Computed values

monoclinic Au₃CuSn₄ (P2/m) / DFT-r2SCAN / density of states within about 0.2 eV of the Fermi level 0.314 states/eV per atom
tetragonal BiScAl₂O₆ (I4̄2m), at a pressure of 16 GPa / BLYP / hole mass (harmonic mean over directions) 0.913 m_e
monoclinic Ti₅NbC₃N₃ (Cm) / DFT-r2SCAN / density of states within about 0.4 eV of the Fermi level 0.318 states/eV per atom
monoclinic TiCoTe₄ (P2/m) / HSE03 / calculated band gap 0.00 eV
rhombohedral MgAl₂ZrO₆ (R32), at a pressure of 6 GPa / rigid-ion Morse (force field) / volume 9.3 Å³ per atom
rhombohedral Sb₂SSeTe (R3m), (0001)-plane biaxial strain: -0.75% / r2SCAN+rVV10 / volume 27.7 Å³ per atom
4H-zinc(II) sulfide / DFT (LDA) / mean electron effective mass 0.16 electron masses [experiment: ZnS (hexagonal (C6v)): electron mass 0.28 m_e (single crystal)]
Cr3Fe3Sn2 (P-6m2), +2% uniaxial strain along [0001] / DFT-PBE / density of states within about 0.2 eV of the Fermi level 0.689 states/eV per atom / spin polarisation near the Fermi level 20.02 % / largest spin moment on one atom 2.254 μB / energy relative to the unstrained cell 4.053 meV/atom / uniaxial stress, positive in tension 4.612 GPa
tetragonal PdSi₂ (I4/mcm) / DFT-r2SCAN / calculated band gap 0.00 eV
rhombohedral Li₂TaNbO₆ (R3), +2.4% (0001) biaxial strain, out-of-plane dimension fixed / DFT-r2SCAN / hole mass (harmonic mean over directions) 2.001 m_e
orthorhombic ReNi₂Zn (Pmmm) / optB88-vdW / volume 12.4 Å³ per atom
rhombohedral Ge₂ZrTiO₆ (R3m) / LAK (remark: doubtful: it includes the strain energy of another functional's geometry) / formation energy -2.56 eV per atom
tetragonal Sn₂CGe (P4̄m2) / PET-OMAD-S (machine-learned potential) (remark: without LO-TO splitting) / highest zone-center phonon frequency 485 cm⁻¹
rhombohedral ordered K₀.₅Na₀.₅F (R3̄m), +4.5% shear deformation between [112̄0] and [0001] / CHGNet 0.3.0 (machine-learned potential) / energy relative to the unstrained cell 1.949 meV/atom / shear stress 0.897 GPa
tetragonal ordered Hf₀.₅Zr₀.₅C (P4/mmm) / LAK / density of states within about 0.4 eV of the Fermi level 0.123 states/eV per atom
InBN2 (R3m) / PET-OMAD-S (machine-learned potential) (remark: doubtful: the cell is unstable against strain in DFT) / elastic constant C11 83.31 GPa / elastic constant C12 268.1 GPa / elastic constant C13 110.5 GPa / elastic constant C33 529.8 GPa / elastic constant C44 69.12 GPa